Computed values

Within PW91, MAX-phase Ti2AlN (ε_biax = -2.4% in the (0001) plane) is found to have a calculated E_gap of 0.00 eV. In experiments on unstrained Ti2AlN (MAX phase, P63/mmc), the band gap is 0 eV (a metal, no gap).